formula, space group, system, functional, remark, result, observed
monoclinic Zn₈Pd₄Y, "C2/m, no. 12", "neutral antisite Zn on the Pd sublattice, simulation box of 26 atoms", HSE, -, density of states within about 0.4 eV of the Fermi level 0.359 states/eV per atom, -
orthorhombic SnO, "Pca2₁, no. 29", "isolated sheet, 2 layers thick", vdW-DF, -, ionization energy 4.9 eV, "SnO (P4/nmm): ionisation energy = 4.65 eV (film, p-type, measured in air, photoelectron spectroscopy in air)"
Hf3ZrC2Sn2, P3m1, -, HSE, doubtful: it includes the strain energy of another functional's geometry, formation energy -0.9 eV per atom, -
tetragonal Cu₄CaSi₃, "P4/mmm, no. 123", "neutral Ca vacancy defect, simulation box of 32 atoms", r²SCAN, -, mean outward shift of the defect site's first shell of neighbours -0.020 Å; largest shift of a host atom 0.072 Å, -
WPtAu, P4/nmm, "(101) surface, 8.1 Å film", HSE, -, work function 5.1 eV, -
tetragonal AlMoHf₆, "I4/mmm, no. 139", -, GGA-PBEsol, -, elastic constant C33 157.6 GPa; elastic constant C44 83.27 GPa; Poisson's ratio (Hill average) 0.308; longitudinal speed of sound in a polycrystal 3.983 km/s; transverse speed of sound in a polycrystal 2.097 km/s; elastic Debye temperature 258.2 K, -
tetragonal InAu₂Zr₃, "P4/mmm, no. 123", "neutral Zr vacancy defect (next to 4 Au, 4 In and 4 Zr), simulation box of 24 atoms", GGA-PBEsol, -, density of states within about 0.4 eV of the Fermi level 0.937 states/eV per atom, -
orthorhombic GaIn₂N₃, "C222₁, no. 20", "neutral interstitial Ga, vs. pure elements, 24 atoms/cell", HSE, doubtful: it includes the strain energy of another functional's geometry, formation energy 6.2 eV, -